DFT results

MACE-MPA-0+D3(BJ) (machine-learned potential) run on InSe, two-dimensional (2D) nanosheet, parallel-stacked bilayer, Se on top of Se finished: adhesion energy between the two layers = 0.163 J m⁻²
PBE+D3(BJ) run on InSbSe2Te, two-dimensional (2D) nanosheet, untwisted bilayer, Te over deeper-lying Se finished: adhesion energy between the two layers = 0.400 J m⁻²